Calculated properties

Formula	Symmetry	System	Method	Remark	Result
Ti2ZnSi	P4/mmm	-	SevenNet-0 (machine-learned potential)	-	frequency of the lowest Γ-point optical mode (negative values denote imaginary frequencies) 124.4 cm^-1
Ta₃VO₁₀	P1	-	PBEsol	-	average high-frequency dielectric constant 6.463; n∞ (orientational average) 2.542
NiSe₂	P3̄m1	biaxial ε∥ = -1.2%, (0001) plane	vdW-DF-cx	-	density of states within about 0.2 eV of the Fermi energy 0.520 states/eV per atom; average vF 4.953 10⁵ m/s; strain energy 2.733 meV per atom; mean in-plane stress σ∥ (positive = tensile) -2.086 GPa
LaAgSi	I4̄m2	-	r²SCAN+D4	doubtful: it includes the strain energy of another functional's geometry	E_f -0.56 eV per atom
Rb₃AgTe	P6₃/m	-	HSE12s	-	calculated E_gap 0.00 eV
CdHg₂Te₃	Cmc2₁	-	PBEsol	-	atomic volume 34.4 Å^3/atom
CdInAlO₄	Imma	-	r²SCAN+D3(BJ)-ATM	-	E_f -2.19 eV per atom
Fr₂Ga₂P₂O	C2/m	-	r²SCANh	-	calculated lowest direct bandgap 1.978 eV
PtNi₅	P6̄m2	biaxial ε∥ = +0.75%, (0001) plane	PBEsol	-	density of states within about 0.2 eV of the Fermi energy 1.996 states/eV per atom; spin polarisation in the vicinity of the Fermi level -81.50 %; largest on-site spin moment 0.736 μ_B; strain energy 1.408 meV per atom; mean in-plane stress σ∥ (positive = tensile) 2.897 GPa
Si₅C₃	R3m	+1% strain applied along the [0001] axis	r2SCAN	without LO-TO splitting	highest optical phonon frequency at Γ 802 cm^-1
MgZn₂O₃	I4/mmm	biaxial ε∥ = -1.6%, (001) plane	PBEsol	-	strain energy 4.591 meV per atom; mean in-plane stress σ∥ (positive = tensile) -4.715 GPa
KAuC₂	P4/mmm	-	r2SCAN	-	atomic volume 23.5 Å^3/atom